First-principles data

Formula, Space group, Functional, Remark, net magnetic moment μ [Bohr magnetons per atom]
hexagonal PrYCl₆, P6̄, r²SCAN, 4f moments left out, 0.00
cubic BaTiO3, Pm-3m, r²SCAN, -, 0.00
MgBCH, Pca21, r²SCAN, -, 0.00
tetragonal NaLi₃SiO₄, P4₂, r²SCAN, -, 0.00
Lu4RuOs, I422, r²SCAN, -, 0.00
LiPdCuAu, P4/nmm, r²SCAN, -, 0.00
tetragonal FeAuSe₂, I4̄2d, r2SCAN+rVV10, the magnetic order is undecided, 0.00
BaMg2Pt2, I4/mmm, GGA-PBE, -, 0.00
monoclinic Li₂SeI₆, C2/m, r2SCAN+rVV10, -, 0.00
orthorhombic Li₂IrPt, Imm2, r²SCAN, -, 0.00
TcRu3Ge4, P21, r²SCAN, -, 0.00
tetragonal BePd₂S₃, I4̄m2, r²SCAN, -, 0.00
tetragonal BaMg₄Ge₂, P4₂/mnm, r²SCAN, -, 0.00
Ag5O2, R-3m, r²SCAN, -, 0.00
Ag3HgVO4, P1, r²SCAN, -, 0.00
orthorhombic Ta₃SnH₂, Ama2, r²SCAN, -, 0.00
trigonal Cs₂Li₅P₂, P3̄m1, GGA-PBEsol, -, 0.00
orthorhombic Cu₂CdSiSe₄, Pmn2₁, r2SCAN+rVV10, -, 0.00
monoclinic CsGaSe₂, C2/c, r²SCAN, -, 0.00
tetragonal PrDyO₂Te, P4/nmm, r²SCAN, 4f moments left out, 0.00
orthorhombic CsNbO₂F₂, Amm2, r²SCAN, -, 0.00
trigonal SrGe₂S₂, P3̄m1, r²SCAN, -, 0.00
monoclinic CaCo₂PdO₆, C2/m, r²SCAN, -, 0.00
rhombohedral ordered Rb₀.₅Na₀.₅I, R3̄m, r²SCAN, -, 0.00
tetragonal Y₂H₃O, P4̄m2, r²SCAN, -, 0.05
tetragonal Na₂ZnSiSe₄, I4̄2m, r²SCAN, -, 0.00
hexagonal RaAuSi, P6̄m2, r²SCAN, -, 0.00
rhombohedral Li₈SrPt, R3̄, r²SCAN, -, 0.00
Mo₅Si₃C Nowotny phase, -, r²SCAN, -, 0.00
rhombohedral BiNb₂Se₄, R3̄m, r²SCAN, -, 0.00
orthorhombic Li₂MgIn₃, Pmma, r²SCAN, -, 0.00
tetragonal Nb₃Be₂, P4/mbm, GGA-PBE, -, 0.00